{"formula": "La2Ni2In", "sg": "P4/mbm", "xc": "DFT (r2SCAN)", "density [g/cc]": 7.51, "energy relative to the most stable decomposition products [meV/atom]": 16, "cohesive energy per atom [eV atom⁻¹]": 4.35, "electronic density of states at the Fermi level N(EF) [per eV per atom]": 0.68}
{"formula": "HfWSi", "sg": "Pnma", "xc": "vdW-DF-cx", "density [g/cc]": 13.26, "energy relative to the most stable decomposition products [meV/atom]": -27, "electronic density of states at the Fermi level N(EF) [per eV per atom]": 0.41}